Computed values

According to PBEsol, NbTiC2 (space group Pmmn, no. 59) (lattice parameters set to ZrTiC2 values) has a resistivity at 300 K of 27.5 μΩ cm.
At the r2SCAN level, MoCuZn (space group P4mm, no. 99) shows a resistivity at 300 K of 15.6 μΩ cm.
At the PBEsol level, Sr2CuIn3 (space group Cm) (on the lattice of Sr2AuIn3) shows a resistivity at 300 K of 54.6 μΩ cm.
At the r2SCAN level, VWPt6 (space group P-6m2, no. 187) shows a resistivity at 300 K of 19.7 μΩ cm.